gaseous Ti(NMe2)4(py), py: pyridine
functional: PBE0-D3(BJ)
shortest Ti-N bond length (center to ligand): 1.912 Å
upper end of the range of central Ti to ligand N distances: 2.449 Å
IAO charge on the central Ti: 1.33 e
atoms-in-molecules (AIM) charge of the central Ti atom: 2.15 e